Crystal & System & Functional & Remark & Result \\
\hline
SiO2(101) surface in the α-cristobalite phase with a silanol number of 4.9 OH/nm² (single silanols) & etch step (*NH)(*O)2SiF + HF(g) + H2O(g) → (*NH)(*O)SiF2 + *OH + H2O(g) (HF breaking the Si-O back bond, with H2O as the proton's relay; NH in place of one of the site's O neighbours), 1.63 nm² surface cell & HSE06-D3(BJ)//r2SCAN+rVV10 & not checked against measurements; a better way to the gas may need less & desorption energy E_des of the volatile product 0.69 eV \\
Cl-covered Si(001)-2×1, strained by −3.0% in its plane & reaction GeH4(g) + Cl* → H* + GeH3Cl(g) (exchange with a surface group; the two bonds swap partners) at a surface Si atom, 2.22 nm² cell & HSE06-D3(BJ)//r2SCAN+rVV10 & not checked against measurements; includes a rearrangement after desorption & desorption energy of the gas-phase product -0.14 eV \\